| Crystal | Symmetry | Case | Functional | Remark | Isotropic ¹¹⁵In hyperfine coupling a [MHz] | Axial ¹¹⁵In hyperfine coupling b (A∥ = a + 2b) [MHz] |
|---|---|---|---|---|---|---|
| bixbyite indium oxide | Ia-3 | Mg_In-Ti_In complex, charge +1, spin 1/2, on the In site with 6 O at a mean 2.18 Å and the In site with 6 O at a mean 2.19 Å, about C1 symmetry, nucleus: In with 6 O at 2.15 to 2.32 Å, 3.65 Å from the atom with the most spin | r2SCAN on HSE06 geometries | a lower, rearranged state exists; the isotropic part lacks core polarization | -23.2 | -0.94 |